DFT results

1. LuCuSe$_2$ (space group P3m1), fixed CuGaSe$_2$ cell: DFT (PBEsol) (remark: without LO-TO splitting) ω$_{max}$(Γ) 234 cm⁻¹
2. Pb$_3$Sn$_2$Se$_2$Te$_3$ (space group R3m): r2SCAN meta-GGA (remark: without LO-TO splitting) ω$_{max}$(Γ) 141 cm⁻¹
3. HfCu$_2$BaS$_4$ (space group I222), fixed BaCu$_2$HfSe$_4$ cell: r2SCAN meta-GGA (remark: without LO-TO splitting) ω$_{max}$(Γ) 348 cm⁻¹
4. CuKCl$_2$ (space group R-3m), +2% equibiaxial strain in (0001): DFT (PBEsol) (remark: without LO-TO splitting) ω$_{max}$(Γ) 422 cm⁻¹
5. C54 TiGe$_2$, +1% equibiaxial strain in (100): HSE06 hybrid DFT (remark: without LO-TO splitting) ω$_{max}$(Γ) 306 cm⁻¹
6. Ga$_4$InCuY (space group P4/mmm): SevenNet-0 (machine-learned potential) (remark: without LO-TO splitting) ω$_{max}$(Γ) 177 cm⁻¹
7. IrBa$_2$O$_4$ (space group I4/mmm), +2.4% shear, axes [100] and [001]: DFT (PBEsol) (remark: without LO-TO splitting) ω$_{max}$(Γ) 593 cm⁻¹
8. ZrNb2W3 (space group P4/mmm), on the lattice of MoNb2W3: DFT (PBEsol) (remark: without LO-TO splitting) ω$_{max}$(Γ) 263 cm⁻¹
9. TiSe$_3$ (space group Cmcm), fixed TiS$_3$ cell: r²SCAN+D3(BJ) (remark: without LO-TO splitting) ω$_{max}$(Γ) 340 cm⁻¹
10. hexagonal VB$_2$, +4.5% shear, axes [0001] and [1-100]: DFT (PBEsol) (remark: without LO-TO splitting) ω$_{max}$(Γ) 947 cm⁻¹
11. BeLiAgGeS₄ (space group I4̄): r2SCAN meta-GGA (remark: without LO-TO splitting) ω$_{max}$(Γ) 551 cm⁻¹
12. Sb$_4$SeTe$_5$ (space group C2/m): PET-OMat-S (machine-learned potential) (remark: without LO-TO splitting) ω$_{max}$(Γ) 167 cm⁻¹
13. CdHg5S2Se4 (space group P1), -0.5% biaxial strain in the (001) plane: r2SCAN meta-GGA (remark: without LO-TO splitting) ω$_{max}$(Γ) 265 cm⁻¹
14. gamma-Y2Si2O7 (space group P21/c): DFT (PBEsol) (remark: without LO-TO splitting) ω$_{max}$(Γ) 1102 cm⁻¹
15. In2HfBr2I4 (space group C2/m): r2SCAN meta-GGA (remark: without LO-TO splitting) ω$_{max}$(Γ) 202 cm⁻¹
16. TiRuAgPt (space group Pmmm): MACE-MPA-0 (machine-learned potential) (remark: without LO-TO splitting) ω$_{max}$(Γ) 227 cm⁻¹
17. Ca$_3$PN$_3$ (space group P4/mmm): DFT (PBEsol) (remark: without LO-TO splitting) ω$_{max}$(Γ) 1014 cm⁻¹
18. Al$_2$Hg (space group Fm-3m): DFT-LDA (remark: without LO-TO splitting) ω$_{max}$(Γ) 230 cm⁻¹
19. MgSrNBr (space group R-3m): PET-MAD-S 1.6+D3(BJ) (machine-learned potential) (remark: without LO-TO splitting) ω$_{max}$(Γ) 533 cm⁻¹
20. In$_4$AsSb$_3$ (space group Pmm2), +1% equibiaxial strain in (001): DFT (PBEsol) (remark: without LO-TO splitting) ω$_{max}$(Γ) 199 cm⁻¹
21. SnInAgO$_4$ (space group I-4): r²SCAN+D3(BJ) (remark: doubtful: it relaxed to a cell whose proportions differ from the given one's by over 8%; without LO-TO splitting) ω$_{max}$(Γ) 711 cm⁻¹
22. GaB$_4$N$_3$P$_2$ (space group Cm): r2SCAN meta-GGA (remark: without LO-TO splitting) ω$_{max}$(Γ) 1246 cm⁻¹
23. Al$_3$W$_3$Nb$_2$TaTi$_3$ (space group Imm2), +1% equibiaxial strain in (001): PET-OMat-S+D3(BJ) (machine-learned potential) (remark: without LO-TO splitting) ω$_{max}$(Γ) 343 cm⁻¹
24. TiGeO$_4$ (space group I-4m2), -1.2% equibiaxial strain in (110): SG4 (remark: without LO-TO splitting) ω$_{max}$(Γ) 749 cm⁻¹